Compound & Symmetry & System & Functional & Result \\
\hline
CoAu2Al2 & I4/mmm & - & LDA & N(E) within ~0.2 eV of E$_F$ 1.056 states/eV per atom; spin polarisation near the Fermi level -65.17 %; highest spin moment of any atom 1.559 Bohr magnetons \\
RuO$_2$ & No. 136 & +1.5% shear strain between [110] and [001] & TASK & N(E) within ~0.2 eV of E$_F$ 0.515 states/eV per atom \\